Simulation summary

Fe3 Ga1 Ge2 Ti3 (space group P-62m, No. 189), double counting: fixed, bands: pbesol, kelvin: 600 by PBEsol+DMFT at 600 K with a fixed double counting, paramagnetic → PM-state E_gap (DMFT) 0.0 eV, effective mass enhancement from dynamical mean-field theory 2.50, Sommerfeld parameter γ per f.u. in dynamical mean-field theory (DMFT) 52.5 mJ/(mol K²), maximum persistent local magnetic moment along one axis in the paramagnetic state (DMFT) 0.94 μ_B, highest DMFT-calculated instantaneous local moment along the quantization axis 1.97 μ_B
TiTaO4 (space group Pmma) by r²SCAN+U → ΔHf -3.1 eV atom⁻¹
Pt2 Sc1 Ti1 (space group P4/mmm, No. 123) by r²SCAN → volume 17 Å^3/atom
B20 RhSi (space group P213) by the RPA on formation and cohesion (on r²SCAN's orbitals) → RPA formation energy -0.73 eV atom⁻¹, cohesive energy in the random-phase approximation 5.79 eV atom⁻¹ [lab value: formation enthalpy = -122.17 kJ/mol, or -0.63312 eV/atom]
hexagonal gadolinium sesquioxide by r²SCAN → largest atom-resolved magnetic moment 6.84 μ_B, magnetisation μ0M 0.00 T, energetic preference for ferromagnetism over the lowest-lying alternative ordering -5 meV per magnetic atom
B14 Se5 (space group P2₁/m, No. 11) by r²SCAN+rVV10 → B0 89 GPa
Nb3Al (space group P4/mmm), (110) surface by r²SCAN → surface energy 2.2 J m⁻²
CaPd5C3 (space group P21/c) by r²SCAN → ΔHf -0.2 eV atom⁻¹
Au3 S3 Y1 (space group P6₃/mmc, No. 194) by r²SCAN+rVV10 → volume 23 Å^3/atom
B2 Ru3 Ti1 (space group C2/m, No. 12) by r²SCAN → net magnetic moment μ 0.0 Bohr magnetons per atom
As4 Ba3 Ni3 (space group C2/c, No. 15) by r²SCAN → net magnetic moment μ 0.0 Bohr magnetons per atom
SrC3 (space group R-3m) by r²SCAN+rVV10 → ΔHf -0.1 eV atom⁻¹
Al1 Sb1 Se1 Zn1 (space group Pca2₁, No. 29) by HSE06 → computed E_gap 2.2 eV
Pd1 Te5 (space group P2/m, No. 10) by r²SCAN+rVV10 → volume 29 Å^3/atom
Al1 Cr1 Cu2 O4 (space group P-3m1, No. 164) by r²SCAN+U → B0 176 GPa
CuFeO2 (space group R-3) by r²SCAN+U → energy lowering from the most stable collinear to a non-collinear spin structure 16.8 meV per magnetic atom, energy gain of noncollinear order at fixed geometry 19.4 meV per magnetic atom, noncoplanar energy gain ΔE vs. the lowest collinear or coplanar spin arrangement 0.0 meV per magnetic atom, energy gain of the lowest magnetic state found (collinear or noncollinear) over the trial's own order 18.6 meV per magnetic atom, spin-spin angle θij of the nearest noncollinear pair 120 degrees, resultant moment per magnetic site with spin orientations relaxed 0.00 μ_B
Bi1 F16 Li4 Y3 (space group P-4, No. 81) by G0W0 with spin-orbit coupling → computed E_gap 8.3 eV
Sn12Ge5 (space group Fd-3m) by r²SCAN → net magnetic moment μ 0.0 Bohr magnetons per atom
Cd2 Mn1 O4 (space group I4/mmm, No. 139) by r²SCAN → largest atom-resolved magnetic moment 2.38 μ_B, magnetisation μ0M 0.00 T, energetic preference for ferromagnetism over the lowest-lying alternative ordering -63 meV per magnetic atom
Mo1 Na1 O6 Re2 (space group P-1, No. 2) by r²SCAN → largest atom-resolved magnetic moment 0.77 μ_B, modulus of the electron spin polarization P(EF) 0.00 %, energetic preference for ferromagnetism over the lowest-lying alternative ordering -18 meV per magnetic atom
Sr3Ca2O5 (space group Cmmm) by r²SCAN → ΔHf -3.0 eV atom⁻¹
Ga1 Nb1 O2 (space group P2₁, No. 4) by r²SCAN → crystal density 5.60 g/cm^3, energy above the convex hull of competing phases 85 meV/atom, E_coh per atom 5.75 eV atom⁻¹, N(EF) 0.14 per eV per atom
As3 Au5 Ge2 (space group P1, No. 1) by r²SCAN+rVV10 → ΔHf 0.1 eV atom⁻¹
Ag2 Al1 Co1 F7 (space group C2/c, No. 15) by r²SCAN+U (remark: not an altermagnet) → maximum spin polarization of the current over all directions 0.00 %, maximal altermagnetic spin-splitting energy 0.00 eV, mean altermagnetic band splitting 0.000 eV
Ni3 Pd6 Te1 (space group C2/m, No. 12) by r²SCAN → computed E_gap 0.0 eV
CaTh2Sc (space group R-3m) by r²SCAN → ΔHf 0.1 eV atom⁻¹
Fe3 Li2 Na3 O15 Zr4 (space group P-62m, No. 189) by HSE06 → computed E_gap 3.3 eV
CBi2 (space group Pc) by r²SCAN+rVV10 → volume 26 Å^3/atom
As2 Ga2 O7 Sr1 (space group R32, No. 155) by AFQMC on cohesion (against r²SCAN) → ΔE_coh (AFQMC − DFT) 0.00 eV atom⁻¹
manganese monogermanide (MnGe) (space group P6₃/mmc, No. 194) by r²SCAN → crystal density 6.51 g/cm^3, E_coh per atom 3.68 eV atom⁻¹, N(EF) 0.267 per eV per atom
Co1 O4 Pd1 Sr2 (space group P4/mmm, No. 123) by r²SCAN+U → crystal density 6.10 g/cm^3, energy above the convex hull of competing phases 42 meV/atom
Al2 Ge4 Mn4 Sr1 (space group I4/mmm, No. 139) by r²SCAN → crystal density 5.47 g/cm^3, energy above the convex hull of competing phases 49 meV/atom, E_coh per atom 3.71 eV atom⁻¹, N(EF) 0.30 per eV per atom